| crystal | symmetry | system | theory | remark | result | observed |
|---|---|---|---|---|---|---|
| Fr2CsScBr6 | Fm-3m, cubic | - | G0W0 with spin-orbit coupling | - | calculated band gap Eg 6.41 eV | - |
| Rh5Ir4B | P-6m2, hexagonal | - | r2SCAN | - | E_f -0.07 eV atom⁻¹ | - |
| Ti2MnRh | P4/mmm, tetragonal | no spin | r2SCAN | - | E_f -0.58 eV atom⁻¹ | - |
| Co2(PO4)(P2O7) | Amm2, orthorhombic | - | r2SCAN+U | - | E_f -1.88 eV atom⁻¹ | - |
| W2Fe3Si | P63/mmc, hexagonal | - | r2SCAN with spin-orbit coupling, self-consistent | - | self-consistent r2SCAN magnetocrystalline anisotropy constant K -16.79 MJ/m³; E_MCA per magnetic atom (self-consistent r2SCAN+SOC) -2.650 meV | - |
| Mn3NiSi4 | R3 | - | r2SCAN | - | total magnetic moment per atom 0.65 μB per atom | - |
| Li2CdGe | P63/mmc | - | r2SCAN | - | E_f -0.33 eV atom⁻¹ | - |
| Na2CrCl4 | P21/c, monoclinic | - | r2SCAN+rVV10 | - | total magnetic moment per atom 0.00 μB per atom | - |
| RbCoO2 | P4/nmm, tetragonal | - | r2SCAN+U | - | volume 15.4 Å³ per atom | - |
| CrB-type titanium monoboride | - | - | r2SCAN | - | E_f -0.89 eV atom⁻¹ | TiB (Pnma): formation enthalpy = -38.3 kcal/mol (298 K, high-temperature equilibrium) |
| MgBeTe2 | I-42d | - | HSE06 | - | calculated band gap Eg 2.86 eV | - |
| Ba3MnTe4Br | I4/mcm, tetragonal | - | PBE | - | total magnetic moment per atom 0.44 μB per atom | - |
| Cu3MgO4 | P-1 | - | r2SCAN | - | max. atomic moment 0.65 Bohr magnetons; magnetisation μ0M 0.00 T | - |
| FeBe4Si | F-43m | - | PBE | - | incompressibility 175 GPa | - |
| K7Ni4S2F7 | Cmmm, orthorhombic | - | r2SCAN | the magnetic order is undecided | max. atomic moment 0.45 Bohr magnetons; magnetisation μ0M 0.05 T; abs(P(EF)) 10 %; magnetic energy difference ΔE = E_other − EFM (lowest-energy other order) 0.0 meV per magnetic atom | - |
| Mg2NCl (magnesium nitride chloride) | P4/nmm, tetragonal | - | r2SCAN | - | volume 16.3 Å³ per atom | - |